Computed values

Calculations on a C atom (bonded to O and 2 C) of intact adsorbed acetone on surface of dried amorphous SiO2, with exposed Si atoms under strain and 1.4 free OH per square nanometre (surface concentration Γ = 0.69 nm⁻²) with HSE06 ΔSCF on r²SCAN+rVV10 geometries (remark: its lab check passed, but had no case like this; one small patch, and a learned potential made the glass; the surface is metastable, as it has a lower form; at best metastable, as a reacted form is lower; less sure, as electrons probably drifted into a level that the hole pulls down) yield an E_B(C 1s) (adsorbate-free surface E_vac = 0, calibrated to one experimental line) of 295.37 eV.